Task: estimate the harmonic transition-state theory on optB88-vdW//rev-vdW-DF2 result for HCOOH(ads) → COOH(ads) + H(ads) on acetylacetonate-covered Mo(321) (1.8 ligands/nm²) (1.67 nm² cell, acac: acetylacetonate) (remark: the same calculation in rev-vdW-DF2 missed its lab check on clean surfaces' barriers; the layer has a lower arrangement that the search missed; any barrier to entering the layer is left out).
Answer: log10 of the reactive sticking probability at 300 °C, assuming no blocking by the layer 0.0

Q: What does harmonic transition-state theory on rev-vdW-DF2 give for N2H4* → 2 NH2* on NH-precovered Ru(10-15) (8.9 NH/nm²) (1.35 nm² surface supercell) (remark: this method missed its lab check on clean surfaces' barriers; the layer rearranges into a higher form than its reference, and a lower one may exist; any barrier to entering the layer is left out)?
A: The log10 of the reactive sticking probability at 300 °C, assuming no blocking by the layer is -0.2.